Computed values

[r2SCAN+rVV10] K2Sn2O3 in P41212: modulus of rigidity (G) = 24 GPa, Young's modulus E = 57 GPa
[r2SCAN] actinium osmium germanide (AcOsGe3) in Pm-3n: modulus of rigidity (G) = 25 GPa, Young's modulus E = 70 GPa
[r2SCAN] Cs2PbW2MoO12 in C2: modulus of rigidity (G) = 47 GPa, Young's modulus E = 118 GPa
[r2SCAN] CaIrIn2 in Pnma: modulus of rigidity (G) = 37 GPa, Young's modulus E = 97 GPa